Task: estimate the r2SCAN+rVV10 result for V₂Ba₈ON₈ (space group P1̄) (NM calculation).
Answer: E_f -1.33 eV/atom

Task: estimate the r2SCAN result for NiTa2O6 (space group P42/mnm).
Answer: E_f -2.69 eV/atom

Q: What does r2SCAN give for PdRh₃ (space group P4/mmm)?
A: The E_f is 0.05 eV/atom.

Task: estimate the HSE06 result for Pr₂C₂Te (space group C2/c).
Answer: E_f -0.83 eV/atom